## C2As2F12N2Te4 [P2_1/c], under an applied pressure of 2 GPa
HSE06+D3(BJ) results
CBM effective mass: 1.68 m₀

## wurtzite ZnTe, (10-10) in-plane biaxial strain of -1.6%
TASK results
CBM effective mass: 0.22 m₀
experimental value: unstrained ZnTe (F-43m): electron mass 0.12 m_e (average weighted mass)